Computed values

- amorphous In-Ga-Zn-O (In:Ga:Zn = 2:3:1), O atom (bonded to 3 Ga and 1 Zn; to 2 Ga and 1 Zn without the defect; 3.14 Å from the defect) at an O vacancy holding one H (charge -1; as H on metal; the missing O was bonded to 1 In, 2 Ga and 1 Zn; nearest metals Zn at 1.6 Å, Ga at 2.0 Å, Ga at 2.1 Å, In at 2.5 Å and Ga at 2.9 Å): r2SCAN meta-GGA (remark: such values missed their lab check; a learned potential made the glass; it may ionize in a larger cell; metals trap two of the electrons, and in HSE06 such forms are almost never as stable as charge +1) C_Q(¹⁷O) -2.54 MHz, asymmetry parameter η of the electric field gradient tensor 0.86
- amorphous In-Ga oxide (In:Ga = 1:1), O atom (bonded to 2 In and 1 Ga; 2.96 Å from the defect) (the higher in coupling of 2 such) at interstitial H (charge -1; as H on metal; nearest metals In at 1.8 Å, In at 2.0 Å, Ga at 3.1 Å, Ga at 3.5 Å and Ga at 3.7 Å): HSE06 on r2SCAN geometries (remark: such values missed their lab check; a learned potential made the glass; usually not the lowest form at this charge) C_Q(¹⁷O) 4.92 MHz